Calculated properties

compound, system, method, remark, Frenkel–Kontorova width of a shear-type domain wall [nm]
bilayer of H-WSeTe (Te-W-Se from the bottom) on H-WSeTe (Se-W-Te from the bottom) sliding from AbA BcB to AbA CaC stacking, "stacking written from the bottom layer up, anion sites capitalized", rev-vdW-DF2, the same calculation in r2SCAN+rVV10 missed its lab check; sensitive to the choice of valence shells, 4.03
parallel bilayer GaSe sliding from the AbbA BccB to the AbbA CaaC configuration, "out-of-plane pressure of 4 GPa, stacking labeled bottom to top, anions in uppercase", r²SCAN+rVV10, this method missed its lab check, 2.47
"bilayer In2S3 in the α-In2Se3 structure, fourfold sides facing inward, on the sliding path from AcBbA BcCaB to AcBbA CaAbC stacking", "under +4% biaxial strain, stacking listed bottom to top, anions in uppercase", r²SCAN+rVV10, this method missed its lab check, 2.89
"MoSi2N4 homobilayer, layers parallel, sliding from AbBcBbA BcCaCcB into AbBcBbA CaAbAaC stacking", "under -4% biaxial strain, stacking listed bottom to top, anions in uppercase", r²SCAN+rVV10, this method missed its lab check, 8.30
"WSSe bilayer on the AbA BcB-to-AbA CaC sliding path, upper layer Se-W-S and lower layer S-W-Se (bottom to top)", "under +2% biaxial strain, stacking listed bottom to top, anions in uppercase", rev-vdW-DF2, the same calculation in r2SCAN+rVV10 missed its lab check; sensitive to the choice of valence shells, 3.99
an antiparallel bilayer of CdI2-type ZnCl2 sliding from AbC AcB to AbC BaC stacking, "sites lettered from the bottom, anions in capitals", DFT-LDA, the same calculation in r2SCAN+rVV10 missed its lab check, 3.53